First-principles data

HSE06 gives a pair made of a lithium-for-gallium substitution and a zirconium-for-gallium substitution in monoclinic Ga<sub>2</sub>O<sub>3</sub> (charge +1, spin 1, on the Ga site with 4 O at a mean 1.84 Å and the Ga site with 6 O at a mean 2.00 Å, about C1 symmetry, nucleus: O with 2 Ga at 1.89 to 2.01 Å and 1 Li at 1.92 Å, 2.99 Å from the atom with the most spin) a smallest-magnitude principal value of the ¹⁷O hyperfine tensor of 33.9 MHz, an intermediate-magnitude principal value of the ¹⁷O hyperfine tensor of 34.7 MHz, a ¹⁷O HFC principal value A<sub>ii</sub> (greatest in magnitude) of -157 MHz and a core-polarization contribution to the ¹⁷O isotropic hyperfine coupling constant of 54.5 MHz.
HSE06 gives C on O's site next to Y on Al's site in alpha-Al2O3 (R-3c) (charge +3, spin 1/2, about C1 symmetry, nucleus: O with 1 C at 1.41 Å, 2 Al at 1.91 to 2.11 Å and 1 Y at 2.39 Å, 1.41 Å from the atom with the most spin) a smallest-magnitude principal value of the ¹⁷O hyperfine tensor of 4.28 MHz, an intermediate-magnitude principal value of the ¹⁷O hyperfine tensor of 5.69 MHz, a ¹⁷O HFC principal value A<sub>ii</sub> (greatest in magnitude) of -33.5 MHz and a core-polarization contribution to the ¹⁷O isotropic hyperfine coupling constant of 8.63 MHz.
HSE06 predicts that W on Hf's site next to interstitial H in monoclinic HfO2 (P21/c) (charge +1, spin 1, about C1 symmetry, nucleus: O with 1 H at 0.98 Å, 1 W at 2.15 Å and 2 Hf at 2.20 to 2.25 Å, 2.15 Å from the atom with the most spin) has a smallest-magnitude principal value of the ¹⁷O hyperfine tensor of 2.36 MHz, an intermediate-magnitude principal value of the ¹⁷O hyperfine tensor of 3.49 MHz, a ¹⁷O HFC principal value A<sub>ii</sub> (greatest in magnitude) of 5.87 MHz and a core-polarization contribution to the ¹⁷O isotropic hyperfine coupling constant of 0.06 MHz.
HSE06 predicts that a pair made of a titanium-for-zirconium substitution and an yttrium-for-zirconium substitution in monoclinic ZrO<sub>2</sub> (charge 0, spin 1/2, about C1 symmetry, nucleus: O with 3 Zr at 2.06 to 2.15 Å, 2.7 Å from the atom with the most spin) (remark: a lower, rearranged state exists) has a smallest-magnitude principal value of the ¹⁷O hyperfine tensor of 0.03 MHz, an intermediate-magnitude principal value of the ¹⁷O hyperfine tensor of -0.15 MHz, a ¹⁷O HFC principal value A<sub>ii</sub> (greatest in magnitude) of -15.1 MHz and a core-polarization contribution to the ¹⁷O isotropic hyperfine coupling constant of 4.01 MHz.
HSE06 gives a pair made of a fluorine-for-oxygen substitution and a lanthanum-for-hafnium substitution in HfZrO<sub>4</sub> (Pc) (polar orthorhombic phase, Hf and Zr in alternate (001) planes, charge -1, spin 1/2, on the O site with 1 Hf and 2 Zr at a mean 2.11 Å, about C1 symmetry, nucleus: O with 2 Zr at 2.14 to 2.15 Å and 2 Hf at 2.14 to 2.19 Å, 2.15 Å from the atom with the most spin) a smallest-magnitude principal value of the ¹⁷O hyperfine tensor of 3.05 MHz, an intermediate-magnitude principal value of the ¹⁷O hyperfine tensor of 4.56 MHz, a ¹⁷O HFC principal value A<sub>ii</sub> (greatest in magnitude) of -17.5 MHz and a core-polarization contribution to the ¹⁷O isotropic hyperfine coupling constant of 4.08 MHz.